Computed values

PbSnSTe (Pmm2, #25)
functional: r2SCAN
volume: 30.0 Å³/atom

Cs2CuMnI5Cl (Fmm2)
functional: TM
largest spin moment on one atom: 4.002 μB

CaZnSi (P63/mmc, #194)
functional: LDA
density of states within about 0.4 eV of the Fermi level: 0.292 states/eV per atom

AgCd2AlS4 (100) surface (I-42m, #121), d_slab = 5.7 Å
functional: PBEsol
electron affinity: 4.59 eV